compound	system	theory	remark	isotropic part of the ¹H hyperfine tensor [MHz]	principal ¹H hyperfine coupling constant of least magnitude [MHz]	principal ¹H hyperfine coupling constant of intermediate magnitude [MHz]	largest-magnitude principal value of the ¹H hyperfine tensor [MHz]
amorphous InGaZnO_x (In/Ga/Zn molar ratio 3/1/1)	H atom (neighbours In at 1.83 Å (which has 5 O), In at 1.97 Å (4 O); nearest O at 2.79 and 2.79 Å) at an O vacancy holding one H (charge 0; as H on metal; the missing O was bonded to 3 In; nearest metals In at 2.0 Å, In at 2.1 Å, In at 2.1 Å, Ga at 3.5 Å and In at 3.8 Å)	LAK on r2SCAN geometries	not checked against measurements; a learned potential made the glass; it may ionize in a larger cell; this form is never the stable one in HSE06	98	95.0	96.0	103
gallium zinc oxide (amorphous, 5 Ga per 1 Zn)	H atom (neighbours Ga at 1.71 Å (which has 4 O), Zn at 1.74 Å (3 O); nearest O at 2.61 and 2.64 Å) at an O vacancy holding one H (charge 0; as H on metal; the missing O was bonded to 2 Ga and 1 Zn; nearest metals Ga at 1.8 Å, Zn at 2.0 Å, Ga at 2.2 Å, Ga at 2.6 Å and Ga at 2.8 Å)	LAK on r2SCAN geometries	not checked against measurements; a learned potential made the glass; it may ionize in a larger cell; this form is never the stable one in HSE06	99	94.0	95.0	108
amorphous In-Ga-Zn oxide (In:Ga:Zn = 1:4:1)	H atom (neighbours Ga at 1.57 Å (which has 4 O); nearest O at 2.48 and 2.48 Å) at an O vacancy with one H 2.3 Å away (charge 0; as H on metal; the missing O was bonded to 1 In and 2 Ga; the metals nearest to the vacant site are Ga at 1.7 Å, Ga at 2.0 Å, In at 2.2 Å, Zn at 3.1 Å and Ga at 3.2 Å)	HSE06 on r2SCAN geometries	not checked against measurements; a learned potential made the glass; this form is never the stable one in HSE06	114	111	112	119
gallium zinc oxide (amorphous, 1 Ga per 1 Zn)	H atom (neighbours Zn at 1.58 Å (which has 3 O), Ga at 1.79 Å (4 O); nearest O at 2.34 and 2.59 Å) at an O vacancy holding one H (charge 0; as H on metal; the missing O was bonded to 1 Ga and 3 Zn; nearest metals Zn at 1.8 Å, Ga at 1.9 Å, Zn at 1.9 Å, Zn at 2.0 Å and Zn at 3.7 Å)	HSE06 on r2SCAN geometries	not checked against measurements; a learned potential made the glass; it may ionize in a larger cell; this form is never the stable one in HSE06	87	81.0	82.0	97.0
amorphous InGaZnO_x (In/Ga/Zn molar ratio 1/3/2)	H atom (neighbours In at 1.73 Å (which has 5 O), In at 2.03 Å (5 O), Ga at 2.16 Å (5 O); nearest O at 2.41 and 2.46 Å) at an O vacancy with one H 4.2 Å away (charge 0; as H on metal; the missing O was bonded to 2 In and 1 Ga; the metals nearest to the vacant site are Ga at 1.9 Å, Zn at 1.9 Å, Zn at 2.3 Å, In at 3.1 Å and Ga at 3.8 Å)	HSE06 on r2SCAN geometries	not checked against measurements; a learned potential made the glass; this form is never the stable one in HSE06	5.0	4.2	4.3	6.7
amorphous-phase In2O3	H atom (neighbours In at 1.86 Å (which has 5 O), In at 1.93 Å (5 O); nearest O at 2.47 and 2.51 Å) at an O vacancy with one H 3.3 Å away (charge 0; as H on metal; the missing O was bonded to 3 In; the metals nearest to the vacant site are In at 1.6 Å, In at 2.1 Å, In at 2.4 Å, In at 3.1 Å and In at 3.8 Å)	r2SCAN	not checked against measurements; a learned potential made the glass; this form is never the stable one in HSE06	12.6	11.6	11.9	14.2